Bi2O6Te (P2_12_12_1) was studied in DFT-r2SCAN, where its calculated band gap equals 3.03 eV. Bi3InO6 (R-3) was studied in r2SCAN+rVV10, where its calculated band gap equals 2.61 eV. HgP2Sn2Yb (P-3m1) was studied in r2SCAN+rVV10, where its calculated band gap equals 0.00 eV. Within DFT-HSE06, CdMg2Te3 (P4_2/mmc) is found to have a calculated band gap of 2.41 eV. GeLaSe (P4/nmm) was studied in DFT-r2SCAN, where its calculated band gap equals 0.00 eV. HfOs2Sn (Fm-3m) was studied in DFT-HSE06, where its calculated band gap equals 1.05 eV. O6P2Zn (Cc) was studied in DFT-r2SCAN, where its calculated band gap equals 5.65 eV. As6Be5MgSr3 (P31m) was studied in r2SCANh, where its calculated band gap equals 1.48 eV. Within DFT-HSE06, AgBi12Ga11O48 (C2/m) (NM calculation) is found to have a calculated band gap of 0.42 eV. Within DFT-HSE06, CsMgSScSe2 (P2_1/m) is found to have a calculated band gap of 3.00 eV. Within r2SCAN+rVV10, Ag2CsCuNa2Sb2 (C2/m) is found to have a calculated band gap of 0.69 eV. B5C2Li2N3 (C222_1) was studied in DFT-r2SCAN, where its calculated band gap equals 2.43 eV. Within DFT-HSE06, MoO8RbVZn2 (R3) is found to have a calculated band gap of 4.74 eV. NbO6YZr (P2/c) was studied in DFT-r2SCAN, where its calculated band gap equals 4.10 eV. Within DFT-HSE06, Ba4HfO8Pd2 (I-4m2) is found to have a calculated band gap of 1.78 eV. H4Li2O6Te (C2/m) was studied in DD-RSH-CAM with spin-orbit coupling, where its calculated band gap equals 7.71 eV. Within DFT-HSE06, O5Ta2 (Pnma) is found to have a calculated band gap of 4.57 eV. Experiment gives O5Ta2 (phase not stated) a band gap of 4.2 eV (300 K). Sr3As4 (Fdd2) was studied in r2SCAN+rVV10, where its calculated band gap equals 0.83 eV. Within r2SCAN+rVV10, P2SnZn (P-4m2) is found to have a calculated band gap of 0.86 eV. When P2SnZn (chalcopyrite, I-42d) is measured, the band gap is 1.45 eV. Within DFT-HSE06, NaLi5Mo2Te3Se4 (P312) is found to have a calculated band gap of 0.22 eV. Ca2LaMg2Ge2O8(AsO4) (I41/acd) was studied in PBE0, where its calculated band gap equals 5.74 eV. Cu2HgSnSe3S (Cm) was studied in r2SCANh, where its calculated band gap equals 0.35 eV. CdGeLi2S2Se2 (Pmn2_1) was studied in HSE06+D3, where its calculated band gap equals 3.15 eV. BNbO4 (I4_1/amd) was studied in TASK, where its calculated band gap equals 3.54 eV.